{"formula": "SrCa₂MgAu₄", "sg": "R3̄m, #166", "case": "In at the Mg position, substitution level 1/4", "xc": "AM05", "DOS within ~0.4 eV of E_F [states/eV per atom]": 0.493}
{"formula": "Hf4AuZnC2", "sg": "P-6m2", "xc": "HSE06", "DOS within ~0.4 eV of E_F [states/eV per atom]": 0.446}
{"formula": "Fe4Pt4Ni5", "sg": "P-1", "case": "Co substituting for Ni (next to 4 Fe and 8 Ni), 1 in 10", "xc": "WC", "DOS within ~0.4 eV of E_F [states/eV per atom]": 0.851, "electron spin polarization in an energy window around E_F [%]": -48.50, "net spin magnetisation per cell [μB]": 34.1, "maximum spin magnetic moment on a single atom [μB]": 2.991}
{"formula": "In₂AlN₂As", "sg": "P3m1, #156", "case": "Se at the As position, substitution level 1/4", "xc": "HSE06", "DOS within ~0.4 eV of E_F [states/eV per atom]": 0.057}
{"formula": "Ca2Ni3CuGa4", "sg": "P-4m2", "case": "neutral Cu-on-Ga antisite (site 3 of 3), 30-atom cell", "xc": "PBEsol", "DOS within ~0.4 eV of E_F [states/eV per atom]": 0.540}
{"formula": "RhPd8", "sg": "I4/mmm", "xc": "r2SCAN", "DOS within ~0.4 eV of E_F [states/eV per atom]": 1.722}
{"formula": "PdNiCuIn₂", "sg": "P3m1, #156", "case": "Ag at the Pd position (next to 4 Cu, 4 In and 3 Ni), 25% Ag substitution", "xc": "HSE06", "DOS within ~0.4 eV of E_F [states/eV per atom]": 0.347}
{"formula": "Sc2Mo2Cr7Co", "sg": "Cmm2", "case": "close pair", "xc": "PBEsol", "DOS within ~0.4 eV of E_F [states/eV per atom]": 1.037, "pair binding energy (negative = bound) [eV]": -0.135}
{"formula": "La4AsTe3", "sg": "I4/mmm", "xc": "PBEsol+D3(BJ)", "DOS within ~0.4 eV of E_F [states/eV per atom]": 0.584}
{"formula": "Au₁₂Ag₃Al", "sg": "P4/mmm, #123", "xc": "r2SCAN", "DOS within ~0.4 eV of E_F [states/eV per atom]": 0.286}
{"formula": "Pt2GeSi", "sg": "Pmc21", "case": "neutral Pt vacancy (site 1 of 4), 32-atom cell", "xc": "r2SCAN+SOC", "DOS within ~0.4 eV of E_F [states/eV per atom]": 0.258}
{"formula": "PtPdNi₂Ge₄", "sg": "Pm, #6", "xc": "LAK", "DOS within ~0.4 eV of E_F [states/eV per atom]": 0.315}